## AlIn₂PSb₂ [Cm]
DFT (LDA) results
softest optical mode frequency at q = 0 (negative if unstable): 48.40 1/cm

## Be3Zn3Se5Te [P3m1]
PET-OMAD-S (machine-learned potential) results
softest optical mode frequency at q = 0 (negative if unstable): 33.25 1/cm

## TlSbF4 [C2]
MACE-MPA-0 (machine-learned potential) results
softest optical mode frequency at q = 0 (negative if unstable): 31.11 1/cm

## MgPd5 [Cmmm], at 3 GPa
DFT-PBEsol results
softest optical mode frequency at q = 0 (negative if unstable): 130.1 1/cm

## Pd2In3 [P-3m1], -2% uniaxial strain along [11-20]
DFT-HSE06 results
softest optical mode frequency at q = 0 (negative if unstable): 88.80 1/cm

## cerium nickel arsenide CeNiAs [P6₃/mmc]
SevenNet-0 (machine-learned potential) results
softest optical mode frequency at q = 0 (negative if unstable): 16.00 1/cm

## NaAgGa2Te4 [I-4]
HSEsol results
softest optical mode frequency at q = 0 (negative if unstable): 27.02 1/cm

## intermetallic Ti₂CuSn [P4/mmm]
AM05 results
softest optical mode frequency at q = 0 (negative if unstable): 133.1 1/cm